ordered AlP₀.₅As₀.₅ in #166 / OFR2 (remark: doubtful: it includes the strain energy of another functional's geometry) / formation enthalpy -0.3 eV per atom
Cu1 Mg6 Zn1 in #139, (100)-oriented surface, 11.0 Å thick film / r²SCAN / specific surface energy 0.8 J m-2
Fe1 Ti4 Zn1 in #123, neutral vacancy on the Fe sublattice (V_Fe), 24-atom simulation cell, with respect to the elemental phases / HSE (remark: doubtful: it includes the strain energy of another functional's geometry) / energy of formation 1.1 eV
Co2AlSi2 in P-3m1, As substituting for Co, 1 in 12 / HSE / density of states N(E) averaged over approximately E_F ± 0.4 eV 0.179 states/eV per atom
Ba1 Ga3 Ni1 in #107, (100)-oriented surface, 4.4 Å thick film / GAM / work function Φ 3.0 eV
Ba2 Pt1 Si1 in #38, Ge incorporated on the Si sublattice (Ge_Si), 1/8 substitution / HSE / energy of substitution -0.2 eV
Ac1 Bi1 Cd2 O6 in #146 / MS0 / calculated largest energy gap near the Fermi level 1.831 eV / calculated HOMO-LUMO energy gap ΔE_HL 1.144 eV
Br1 Cs2 N3 in #127, (100)-oriented surface, 9.4 Å thick film / r²SCAN / specific surface energy 0.2 J m-2
Co4 Ge4 Nb3 in #71 / GGA-PBEsol / atomic volume 14 A^3/atom
Ge4 La2 Mn1 Ni3 in #115, In incorporated on the Ge sublattice (In_Ge) (site 1 of 3), 1/16 substitution / GGA-PBEsol / density of states N(E) averaged over approximately E_F ± 0.4 eV 0.642 states/eV per atom / degree of spin polarisation around E_F 4.11 % / net spin magnetisation per cell 10.87 μ_B / largest single-site spin moment (m_max) 2.890 μ_B
Pd4 Ti1 in #87, (001)-oriented surface, 7.7 Å thick film / mBEEF / density of states N(E) averaged over approximately E_F ± 0.2 eV 0.705 states/eV per atom
neptunyl fluoride (NpO₂F₂) in #166, sheet, 3-layer / rVV10 / net magnetic moment μ 0.2 μ_B/atom
F3 Fe1 In1 in #221, Pb incorporated on the In sublattice (Pb_In), 1/8 substitution / LDA (remark: doubtful: it includes the strain energy of another functional's geometry) / energy of substitution 0.7 eV
Pt2 Sn1 in #139, (100)-oriented surface, 3.9 Å thick film / r²SCAN+SOC / density of states N(E) averaged over approximately E_F ± 0.2 eV 0.449 states/eV per atom
ordered Hg₀.₃₇₅Zn₀.₆₂₅S₀.₆₂₅Se₀.₃₇₅ in #156, Br incorporated on the Se sublattice (Br_Se) (next to 4 Hg), 1/9 substitution / r²SCAN (remark: doubtful: the moment doesn't fit the electron count, so bands are partly filled on this k-mesh) / calculated HOMO-LUMO energy gap ΔE_HL 0.000 eV
ordered Cd₀.₂₅Zn₀.₇₅S₀.₅Se₀.₅ in #8, (010)-oriented surface, 9.9 Å thick film / r²SCAN+D4 / calculated lowest direct bandgap 2.349 eV
Ag1 O2 Rb1 in #15, (100)-oriented surface, 13.1 Å thick film / vdW-DF-C09 / ionization potential 3.8 eV
NbNiSi in P4/nmm / MACE-MPA-0 (machine-learned potential) / atomic volume 14 A^3/atom
C3 Mo1 Ta1 Ti2 in #2 / r²SCAN+SOC (remark: doubtful: it includes the strain energy of another functional's geometry) / E_mix (ref. Ti₂Ta₂C₃ and Ti₂Mo₂C₃, both C2/m) 6.623 meV atom⁻¹
As1 Ca3 P2 S3 Y3 in #8 / r²SCAN+rVV10 (remark: doubtful) / electron effective mass m* 0.31 m₀
ordered ZnSe₀.₅Te₀.₅ in #156, Br incorporated on the Te sublattice (Br_Te) (site 4 of 4), 1/12 substitution / SevenNet-0 (machine-learned potential) / energy of substitution -0.5 eV
Cd2 Mg1 Se1 Te2 in #1, Sb incorporated on the Se sublattice (Sb_Se) (next to 2 Cd and 2 Mg), 1/6 substitution / SevenNet-0 (machine-learned potential) / energy of substitution 1.4 eV
Al5 Co2 Ir1 Ni2 in #99 / HSE / calculated bandgap energy 0.0 eV
Pd1 Ta1 in #129, Be incorporated on the Pd sublattice (Be_Pd), 1/16 substitution / r²SCAN / unit-cell edge length a 3.281 Å / c 6.039 Å / mean distance between the dopant and its 14 nearest neighbours 2.881 Å / change in cell volume per atom -0.871 %
Ag2 Bi1 Ca4 S8 Sb1 in #12 / r²SCAN (remark: doubtful: the cell and its end members may not have kept one structure) / E_mix (ref. Ca₂AgBiS₄ and Ca₂AgSbS₄, both P2/m) 0.641 meV atom⁻¹
S1 Se5 Zr3 in #156, Nb incorporated on the Zr sublattice (Nb_Zr) (site 1 of 3), 1/12 substitution / optB88-vdW / calculated HOMO-LUMO energy gap ΔE_HL 0.000 eV
BaCd2 in Imma, La substituting for Ba, 1 in 8 / vdW-DF3-opt1 (remark: doubtful: it includes the strain energy of another functional's geometry) / energy of substitution 0.2 eV
RhNiCu2Al4 in Amm2 / r²SCAN / unit-cell edge length a 2.960 Å / lattice parameter b 5.869 Å / c 11.70 Å
Ag1 Co14 Rh1 in #8 / r²SCAN / net magnetic moment μ 1.6 μ_B/atom
O1 Sc6 Sn2 in #225, (111)-oriented surface, 10.2 Å thick film / GGA-PBEsol / calculated bandgap energy 0.0 eV
Al1 Ge1 P1 in #156, (112̄0)-oriented surface, 3.9 Å thick film / GGA-PBEsol / specific surface energy 0.8 J m-2
D019 WIr₃, (101̄0)-oriented surface, 4.8 Å thick film / GGA-PBEsol / specific surface energy 3.3 J m-2